Computed values

a single Fe adatom on Ta(110)
functional: r2SCAN+rVV10
remark: functionals disagree on its spin
adatom–Ta bond length (shortest) at the lowest-barrier diffusion transition state: 2.46 Å
height above the topmost atom of the clean surface at the saddle point of the lowest-barrier hop: 1.90 Å
q_Bader(TS), lowest-barrier hop: -0.27 e
adatom local spin magnetic moment, magnitude, by Hirshfeld analysis at the saddle of the minimum-barrier hop: 2.93 Bohr magnetons